Calculated properties

Within GGA-PBEsol, Na4IF3 (No. 221) (remark: doubtful: the cell and its end members may not have kept one structure) is found to have an E_mix (ref. NaI and NaF, both Fm-3m) of 346.5 meV atom⁻¹.